First-principles data

r2SCAN with a full core hole run on amorphous InGaZnO4 (cooled at 270 K/ps), O atom (neighbours Ga at 1.83 Å (which has 4 O), Ga at 1.86 Å (3 O), Zn at 1.97 Å (4 O); 3.02 Å from the defect) at an O vacancy (charge 0; the missing O was bonded to 1 In, 1 Ga and 1 Zn; nearest metals Zn at 1.3 Å, Ga at 2.0 Å, In at 2.4 Å, Ga at 3.2 Å and Ga at 3.5 Å) (remark: such values missed their lab check; a learned potential made the glass) finished: ΔE_onset (O K-edge XAS, relative to the same atom without the defect) = -0.26 eV, defect-induced shift of the same atom's O K-edge absorption centroid = 0.12 eV